| crystal | symmetry | case | method | remark | result |
|---|---|---|---|---|---|
| SrSnMoO₆ (strontium tin molybdenum oxide) | P312, trigonal | (112̄0) face, 5.3-Å-thick slab | HSE06@PBE | - | computed minimum direct band gap 3.471 eV |
| Sr₃Ti₂SnO₉ (strontium titanium tin oxide) | P4/mmm, tetragonal | substitutional N impurity at the O site (site 1 of 4), sublattice concentration 1/18 | PBE | - | energy of substitution 5.1 eV |
| ordered Mg₀.₇₅Zn₀.₂₅O (112̄0) surface | P3m1, trigonal | 4.9-Å-thick slab | HSE06@PBE | - | computed VBM–CBM gap 3.9 eV |
| ZnO | I4/mmm | N substituting for O, under -0.8% of biaxial strain in the (001) plane, 1 in 16 | vdW-DF-cx | doubtful: the moment doesn't fit the electron count, so bands are partly filled on this k-mesh | cell spin magnetic moment 0.757 μ_B; largest single-site spin moment (m_max) 0.230 μ_B |
| Sc2InN3 | I4/mmm | (110) surface, 4.6 Å film | LDA | - | EA 3.4 eV |
| Cd₄Mg₃HgS₄Se₄ | P3m1, trigonal | - | PBEsol | - | formation energy from the elements -0.8 eV atom⁻¹ |
| HfSnO₄ (hafnium tin oxide) | Cmmm, orthorhombic | neutral vacant O site (next to 1 Hf and 2 Sn), +3% biaxial strain in the (001) plane ({001} in the parent tetragonal cell), 24-atom supercell | HSE06 | - | computed max. energy gap near EF 1.878 eV; computed occupied-unoccupied gap 1.878 eV |
| Ti2ZrVGe2Si6 | C222 | - | PBE | doubtful: it includes the strain energy of another functional's geometry | mixing energy relative to TiVGeSi₃ and TiZrGeSi₃ in the C222 structure 11.32 meV per atom |